Simulation summary

Within DFT (PBE), Ga3P2As [Imm2] (under uniaxial strain of +1.2% in the [001] direction) is found to have an electron effective mass of 0.07 electron masses. Within PBE+D3, Rb3Sb (rubidium antimonide) [Fm-3m] (at 2 GPa) is found to have an electron effective mass of 0.15 electron masses. Cu2ScAlO4 [C2/m] (under uniaxial strain of -0.5% in the [010] direction) was studied in DFT (r2SCAN), where its electron effective mass equals 0.68 electron masses. Within optB88-vdW, Ge4S3Se5 [C2] is found to have an electron effective mass of 0.63 electron masses.